DFT results

According to RPBE, cubic TiN [Fm-3m] (under uniaxial tension along [111], all other stress components relaxed) has a σ_true at 15% tensile strain of 53.4 GPa.
According to harmonic transition-state theory on rev-vdW-DF2, the reaction Ni(iPr-amd)2* → Ni(iPr-amd)* + iPr-amd* on Si-terminated NiSi2(111) (iPr-amd: N,N'-diisopropylacetamidinate) (remark: this method missed its lab check on barriers; the path may rise further; only an estimate, as no saddle converged) has a log10 of the forward rate constant in s⁻¹ at 200 °C of -5.6, a log10 of the forward rate constant in s⁻¹ at 300 °C of -2.3, a log10 of the forward rate constant in s⁻¹ at 400 °C of 0.0, a log10 of the reverse rate constant in s⁻¹ at 300 °C, per site at unit coverages of -19.1 and a log10 of the probability of reaction per surface impingement from the gas at 300 °C of 0.0.
At the HSE06 level, a nearest-neighbor Va_Si–B_Si pair in zinc-blende SiGe (an ordered alloy, charge -1, spin 1, about Cs symmetry, nucleus: B with 4 Ge at 2.08 to 2.19 Å, part of the defect, 5.89 Å from the atom with the most spin) (remark: in a test radical the isotropic part was over 25% off the all-electron value) shows an isotropic ¹¹B hyperfine coupling constant of 0.47 MHz and an A_dip(¹¹B) (A∥ = A_iso + 2A_dip) of 0.33 MHz.
According to RPBE//r²SCAN+rVV10, the reaction MoO2Cl2 → MoO2Cl* + Cl* on clean CoSi2(111) terminated by a Si-Co-Si trilayer (1.10 nm² supercell) (remark: r2SCAN+rVV10 missed its lab check on barriers; a higher saddle may lie on the way; other bonds change too) has a TS energy relative to separated reactants of -0.96 eV.